Computed values

Compound, Symmetry, System, Functional, Remark, Result
rutile TiO₂, P4₂/mnm, "Al at the Ti position paired with a H interstitial (Al_Ti–Hᵢ), charge -1, spin 1/2, about C1 symmetry, nucleus: Ti with 6 O at 1.87 to 2.05 Å, 2.89 Å from the atom with the most spin", hybrid DFT (HSE06), "hardly checked against measurements for such a metal; much of the isotropic part may be the PAW potential's error; the orbital term is left out, and may be large", ⁴⁷Ti isotropic hyperfine coupling constant 0.90 MHz
HfZrO4, Pc, "Ga on Hf's site next to Ti on Hf's site, polar orthorhombic phase, Hf and Zr in alternate (001) planes, charge 0, spin 1/2, about C1 symmetry, nucleus: Ti with 7 O at 1.85 to 2.38 Å, part of the defect, 1.85 Å from the atom with the most spin", r2SCAN on HSE06 geometries, "transition-metal guests' couplings missed their lab check; a lower, rearranged state exists; much of the isotropic part may be the PAW potential's error; the orbital term is left out, and may be large; in a test radical the isotropic part was over 25% off the all-electron value", ⁴⁷Ti isotropic hyperfine coupling constant 5.77 MHz
polar orthorhombic HfO₂, Pca2₁, "Ti at the Hf position paired with interstitial O (Ti_Hf–Oᵢ), charge -1, spin 1/2, about C1 symmetry, nucleus: Ti with 7 O at 1.86 to 2.44 Å, part of the defect, 2.96 Å from the atom with the most spin", DD-PBE0 on HSE06 geometries, transition-metal guests' couplings missed their lab check; this charge is never the stable one; the electron may be partly the host's own, ⁴⁷Ti isotropic hyperfine coupling constant 1.94 MHz; A_dip(⁴⁷Ti) (A∥ = A_iso + 2A_dip) 0.18 MHz